Computed values

Q: What does r2SCAN+D3(BJ) give for a (100)-oriented CaMgSb2 surface [Pmmn] (thickness t = 6.5 Å) (remark: doubtful)?
A: The work function φ is 4.35 eV.

Task: estimate the optPBE-vdW result for a (100)-oriented Pd2Ge3 surface [Pnma] (thickness t = 8.4 Å).
Answer: work function φ 4.91 eV

Task: estimate the BLYP result for the (100) surface of BaIrRhP2 [I-4m2] (3.9 Å film) (remark: doubtful: the cells may differ in a second way, such as a distortion that only some of them made, so their differences needn't come from the stated change).
Answer: work function φ 4.07 eV

Q: What does r2SCAN+SOC give for the (111) surface of Pd6Ag2B [Fm-3m] (4.6 Å film)?
A: The work function φ is 4.89 eV.

Task: estimate the N12 result for a (010)-oriented PdAu4Al surface [Amm2] (thickness t = 6.0 Å) (remark: doubtful).
Answer: work function φ 4.47 eV

Q: What does PBEsol give for a (11-20) film of PtAg3 (~8 Å slab cut parallel to {110} of the cubic parent structure, with Au occupying the outermost Ag sites)?
A: The work function φ is 5.00 eV.

Q: What does HSE06 give for a (311)-oriented β1-Ni3Si surface (thickness t = 5.2 Å)?
A: The work function φ is 4.60 eV.

Task: estimate the r2SCAN result for a (010)-oriented Ca2Pd2Bi surface [C2/c] (thickness t = 5.6 Å).
Answer: work function φ 3.55 eV

Q: What does r2SCAN give for a (11-20)-oriented IrAg2CuAl4 surface [P3m1] (thickness t = 4.2 Å)?
A: The work function φ is 4.51 eV.

Task: estimate the HSE06 result for a (001)-oriented PdCuSn surface [I4/mmm] (thickness t = 13.5 Å).
Answer: work function φ 4.61 eV

Q: What does LDA give for a (010)-oriented TiSnSb surface [Fddd] (thickness t = 12.1 Å)?
A: The work function φ is 4.25 eV.

Q: What does PBEsol give for the (10-10) surface of Sc4RhInGa2 [R-3m] (6.8 Å film)?
A: The work function φ is 3.60 eV.